Simulation summary

1. Ni4Au3In3 (P2/m): r²SCAN volume 16.6 Å³ per atom
2. NbOF₂ (P4/mmm): PBEsol+DMFT largest lasting moment of a d shell in the paramagnet 0.881 μB, largest instantaneous moment of a d shell 1.446 μB, mass enhancement of the quasiparticles 5.351
3. Hf₂NbMo₃ intermetallic (R3̄m), (0001) biaxial strain, ε = +1%: PET-MAD-S 1.6 (machine-learned potential) energy relative to the unstrained cell 3.652 meV/atom, mean in-plane stress, positive in tension 3.108 GPa
4. CaYAg2Ga4 (Amm2), -4.5% uniaxial strain along [100], other dimensions held: LAK density of states within about 0.2 eV of the Fermi level 0.260 states/eV per atom